First-principles data

1. Ni2MnSi (space group Fm-3m): PET-OMat-S (machine-learned potential) volume 11.5 Å³/atom
2. Cs2FBr (space group P4/mmm): PET-MAD-S 1.6 (machine-learned potential) (remark: without LO-TO splitting) highest zone-center phonon frequency 119 cm-1